## TiMoS₄ in No. 6
DFT-PBEsol results
remark: doubtful: it includes the strain energy of another functional's geometry
formation energy: -1.03 eV/atom

## MnSO4 in Cmcm
DFT (LDA) results
remark: doubtful: it includes the strain energy of another functional's geometry
formation energy: -1.68 eV/atom
experiment: formation enthalpy = -1065.3 kJ/mol (298 K)

## HfTiN₂ in No. 59
DFT (LDA) results
remark: doubtful: it includes the strain energy of another functional's geometry
formation energy: -2.39 eV/atom

## Mg₆SeTe₅ in No. 8
DFT-PBEsol results
formation energy: -0.88 eV/atom

## CdInGaSe₄ in No. 82
PBE+D3 results
remark: doubtful: it includes the strain energy of another functional's geometry
formation energy: -0.63 eV/atom

## Ti2NbVO8 in C222
DFT-PBE results
remark: doubtful: it includes the strain energy of another functional's geometry
formation energy: -2.76 eV/atom

## Sr₃Zr₂SnO₉ in No. 65
DFT-PBEsol results
formation energy: -3.17 eV/atom

## Nb₂CN in No. 156
PW91 results
remark: doubtful: it includes the strain energy of another functional's geometry
formation energy: -0.41 eV/atom